Computed values

formula	symmetry	system	theory	remark	surface energy per unit area [J/m^2]
Zr$_{2}$Pd$_{3}$NiAl$_{2}$	P3m1	(11$\bar{2}$0) facet, film thickness 8.4 Å	DFT (PBEsol)	-	1.94
HfZr$_{3}$Sb$_{2}$P$_{2}$	P3m1	(11$\bar{2}$0) facet, film thickness 3.8 Å	DFT (PBEsol)	-	1.38
Y$_{2}$NiAl$_{4}$Si$_{2}$	I4/mmm	(101) facet, film thickness 8.0 Å	vdW-DF2	doubtful: it includes the strain energy of another functional's geometry	1.00
Li$_{2}$PbGeS$_{3}$Se	Cm	(010) facet, film thickness 18.4 Å	SevenNet-0 (machine-learned potential)	-	0.25